1. orthorhombic CuMg4O5 in Pnnm, compare: mixture: LDA against the same mixture relaxed again E(compound) − E(competing-phase mixture) in DFT-LDA 46 meV per atom
2. trigonal Ta3In2C2 in P-3m1, compare: mixture: LDA against the same mixture relaxed again E(compound) − E(competing-phase mixture) in DFT-LDA 16 meV per atom
3. Zn14AuHf13O42 in P1, compare: mixture: LDA against the same mixture relaxed again E(compound) − E(competing-phase mixture) in DFT-LDA 102 meV per atom
4. monoclinic Mo5OsSi12 in C2/m, compare: mixture: LDA against the same mixture relaxed again E(compound) − E(competing-phase mixture) in DFT-LDA 54 meV per atom
5. orthorhombic FeCo2Si3 in Cmmm, compare: mixture: LDA against the same mixture relaxed again E(compound) − E(competing-phase mixture) in DFT-LDA 144 meV per atom
6. trigonal AlCr2N3 in P-3m1, compare: mixture: LDA against the same mixture E(compound) − E(competing-phase mixture) in DFT-LDA 32 meV per atom
7. Lu2Hf3 in Cmcm, compare: mixture: LDA against the same mixture relaxed again E(compound) − E(competing-phase mixture) in DFT-LDA 21 meV per atom
8. ScMg2 in P-3m1, compare: mixture: LDA against the same mixture E(compound) − E(competing-phase mixture) in DFT-LDA 33 meV per atom
9. cubic MnIrSi2 in Fm-3m, compare: mixture: LDA against the same mixture relaxed again E(compound) − E(competing-phase mixture) in DFT-LDA 9 meV per atom
10. tetragonal Sc2Os in I4/mmm, compare: mixture: LDA against the same mixture relaxed again E(compound) − E(competing-phase mixture) in DFT-LDA 0.0 meV per atom
11. orthorhombic Re23OsAl24Si24 in Amm2, compare: mixture: LDA against the same mixture relaxed again E(compound) − E(competing-phase mixture) in DFT-LDA 47 meV per atom
12. tetragonal Fe4BAs2 in I4/mcm, compare: mixture: LDA against the same mixture relaxed again E(compound) − E(competing-phase mixture) in DFT-LDA 91 meV per atom